{"compound": "dissociative electron ionisation of an isolated PO2F molecule into PO2⁺, atomic fluorine and 2 outgoing electrons", "method": "PBE0-D3(BJ)//ωB97X-D3(BJ)", "remark": "not checked against measurements", "thermodynamic threshold (T = 0 K) [eV]": 15.93}
{"compound": "dissociative electron ionisation of an isolated SeO2Cl molecule into SeOCl⁺, atomic oxygen and 2 outgoing electrons", "method": "ωB97M-V//ωB97X-D3(BJ)", "remark": "not checked against measurements", "thermodynamic threshold (T = 0 K) [eV]": 11.85}
{"compound": "gas-phase dissociative ionization e⁻ + NbO(OMe) → Nb(OMe) + O⁺ + 2 e⁻", "method": "B2GP-PLYP-D3(BJ)//ωB97X-D3(BJ)", "remark": "not checked against measurements", "thermodynamic threshold (T = 0 K) [eV]": 21.39}
{"compound": "electron-impact ion-pair formation of Ag⁺ and Cl⁻ from gas-phase AgCl", "method": "CCSD(T)//ωB97X-D3(BJ)", "remark": "not checked against measurements", "thermodynamic threshold (T = 0 K) [eV]": 7.16}
{"compound": "appearance of H⁺ from gaseous AlH(NCO) under electron impact (co-products: Al(NCO) + 2 e⁻)", "method": "B2GP-PLYP-D3(BJ)//ωB97X-D3(BJ)", "remark": "not checked against measurements", "thermodynamic threshold (T = 0 K) [eV]": 15.12}
{"compound": "I⁻ formation from gaseous GaBrI by electron-induced ion-pair dissociation, leaving GaBr⁺", "method": "r2SCAN-D4//ωB97X-D3(BJ)", "remark": "not checked against measurements", "thermodynamic threshold (T = 0 K) [eV]": 7.72}
{"compound": "gas-phase dissociative ionization e⁻ + Si(O)Me2 → Si(O)Me + CH3⁺ + 2 e⁻", "method": "r2SCAN-D4//ωB97X-D3(BJ)", "remark": "not checked against measurements", "thermodynamic threshold (T = 0 K) [eV]": 13.49}
{"compound": "fragmentation of the vapor-phase THF complex HfF4(C4H8O) on electron capture into a HfF4⁻ ion and a THF molecule", "system": "thf: tetrahydrofuran", "method": "PBE0-D3(BJ)//ωB97X-D3(BJ)", "remark": "not checked against measurements", "thermodynamic threshold (T = 0 K) [eV]": 0.55}
{"compound": "the gas-phase dissociative ionization e⁻ + TiF2(NMe2) → TiF2 + NMe2⁺ + 2 e⁻", "method": "r2SCAN-D4//ωB97X-D3(BJ)", "remark": "not checked against measurements; a ground state's spin is unsure; the ion is taken intact, though it has a lower isomer", "thermodynamic threshold (T = 0 K) [eV]": 12.27}
{"compound": "electron-attachment-induced fragmentation of vapor-phase GeOI into GeO⁻ and neutral I", "method": "CCSD(T)//ωB97X-D3(BJ)", "remark": "not checked against measurements", "thermodynamic threshold (T = 0 K) [eV]": 0.00}
{"compound": "the gas-phase dissociative electron attachment e⁻ + ZrCl3 → ZrCl2 + Cl⁻", "method": "ωB97M-V//ωB97X-D3(BJ)", "remark": "not checked against measurements", "thermodynamic threshold (T = 0 K) [eV]": 1.68}
{"compound": "electron-induced cleavage of a free BCl(NH3) molecule into neutral BCl, the NH3⁺ fragment ion and 2 outgoing electrons", "method": "PBE0-D3(BJ)//ωB97X-D3(BJ)", "remark": "not checked against measurements", "thermodynamic threshold (T = 0 K) [eV]": 10.40}